DFT results

Cu₃RbTeSe (#156) by HSE06 => calculated energy band gap 2.38 eV
infinite-layer NiLaO₂, (001) plane strained biaxially by -1.6% by HSEsol => calculated energy band gap 0.00 eV